{"compound": "Zr4NbRu5", "space_group": "P4/mmm", "method": "DFT-r2SCAN", "formation energy [eV/atom]": -0.6}
{"compound": "Sr2La2CoW2O12", "space_group": "R-3m", "method": "r2SCAN+U", "gap slope with pressure [meV/GPa]": -16.7, "calculated gap slope with log volume [eV]": 2.17, "calculated least direct gap slope with log volume [eV]": 1.20, "log moment slope with log volume": -0.03, "hydrostatic bulk modulus [GPa]": 130}
{"compound": "YMnCuGe2", "space_group": "I-4m2", "method": "r2SCAN+SOC", "magnetic anisotropy constant [MJ/m³]": -0.29, "magnetic anisotropy energy [meV per magnetic atom]": -0.16, "spin magnetisation [T]": 0.49}
{"compound": "Fr2NaVCl6", "space_group": "Fm-3m", "method": "DFT-HSE06", "calculated band gap [eV]": 3.0}
{"compound": "TaV3C2", "space_group": "Imma", "method": "DFT-r2SCAN", "resistivity times mean free path along worst axis [×10⁻¹⁶ Ω m²]": 12.6}
{"compound": "Cs2InSn2Br7", "space_group": "I4/mmm", "method": "r2SCAN+rVV10", "energy above hull [meV/atom]": 108, "cohesive energy [eV/atom]": 2.97, "density [g/cm³]": 4.11, "formation energy with spin-orbit coupling [eV/atom]": -1.174}
{"compound": "TiNb5Mn6", "space_group": "Immm", "method": "DFT-r2SCAN", "mean Bader basin volume (Ti) [Å³]": 9.8, "mean Bader basin volume (Nb) [Å³]": 14.3, "mean Bader basin volume (Mn) [Å³]": 14.5}
{"compound": "Y3Mg3Ir2Ag", "space_group": "P-62m", "method": "DFT-r2SCAN", "field gradient Vzz (Y) [×10²¹ V/m²]": 5.33, "field gradient's asymmetry (Y)": 0.51, "field gradient Vzz (Mg) [×10²¹ V/m²]": -0.53, "field gradient's asymmetry (Mg)": 0.84, "quadrupole coupling size (Mg) [MHz]": 2.53, "highest NQR line (Mg) [MHz]": 0.686}
{"compound": "Zr3NbN", "space_group": "Pm-3m", "method": "DFT-r2SCAN", "wavelength (dip in reflectance) [nm]": 490, "reflectance (dip in reflectance) [%]": 52}
{"compound": "Hf3Ti2Sn3", "space_group": "P63/mcm", "method": "DFT-r2SCAN", "electrons per atom (filled shells, Sn 5p)": 3.1, "band centre from the Fermi level (filled shells, Sn 5p) [eV]": -3.15}
{"compound": "Au8Zn2Si", "space_group": "Cm", "method": "DFT-r2SCAN", "nearest neighbours (Au–Si) [Å]": 2.44, "nearest neighbours (Au–Zn) [Å]": 2.61}
{"compound": "ScFeGa", "space_group": "Imma", "method": "DFT-r2SCAN", "site moments (Sc) [μB]": -0.40, "site moments (Fe) [μB]": 2.49, "site moments (Ga) [μB]": -0.04}
{"compound": "Ba2Zn2As2O", "space_group": "C2/m", "method": "r2SCAN shifted to the HSE06 gap", "refractive index at long wavelengths": 2.87, "electronic permittivity": 8.24, "refractive index at 589 nm": 3.34, "birefringence at long wavelengths": 0.268, "birefringence at 589 nm": 0.461, "onset of direct absorption at 1 per μm [eV]": 1.94}
{"compound": "Tl2PbHgBr4", "space_group": "C2/m", "method": "DFT-HSE06", "calculated least direct gap [eV]": 2.70, "calculated band gap with spin-orbit coupling [eV]": 2.03, "calculated least direct gap with spin-orbit coupling [eV]": 2.48}
{"compound": "TiFe4Al8", "space_group": "I4/mmm", "method": "DFT-r2SCAN", "mean interband ε2 from 800 to 2500 nm": 36}
{"compound": "BaCu6Te6S", "space_group": "P2", "method": "DFT-r2SCAN", "mean Bader basin volume (Ba) [Å³]": 27.1, "mean Bader basin volume (Cu) [Å³]": 14.5, "mean Bader basin volume (Te) [Å³]": 33.2, "mean Bader basin volume (S) [Å³]": 20.1}